Within r2SCAN, a neutral Hf antisite on the Be site (Hf_Be) (site 2 of 3) in Be-Hf-Zr compound Be10HfZr in P6/mmm (36-atom cell, from the pure elements) is found to have an E_f of 4.30 eV.
Within PBE, a (110) slab of Co-Ni-Al compound CoNiAl2 in P4/mmm (6.1 Å film) is found to have a surface energy of 1.78 J/m^2.
The (100) surface of MgSiO3 in C2/m (12.3 Å film) was studied in HSE06@PBE, where its ionisation energy equals 9.10 eV.
TiHfAlCuO6 in R3 was studied in PBE, where its Voigt–Reuss–Hill shear modulus equals 63.02 GPa, its Young's modulus (Voigt–Reuss–Hill average) equals 168.3 GPa, its elastic tensor component C11 equals 305.7 GPa, its elastic tensor component C12 equals 176.9 GPa, its elastic tensor component C13 equals 91.83 GPa and its elastic tensor component C33 equals 238.0 GPa.
A neutral Li interstitial defect (Li_i) in CuPt-ordered In2PAs in R3m (28-atom cell, from the pure elements) was studied in r2SCAN (remark: doubtful), where its E_f equals -0.29 eV.
Within PBEsol, a neutral Te antisite on the Pt site (Te_Pt) in PtSeTe in P3m1 (27-atom cell) (remark: doubtful) is found to have a DOS within ~0.4 eV of E_F of 0.364 states/eV per atom.
Cl at the O position (Cl_O) (next to 4 Y) in yttrium scandium oxide (Y3ScO6) in P3m1 (1 in 18) was studied in PBE, where its net spin magnetic moment per cell equals 1.001 μ_B and its largest single-site spin moment (m_max) equals 0.140 μ_B.
A (11-20) slab of indium aluminum oxide (InAlO3) in R3c (5.2 Å film) was studied in PBEsol+D3 (remark: doubtful: it includes the strain energy of another functional's geometry), where its surface energy equals 1.65 J/m^2.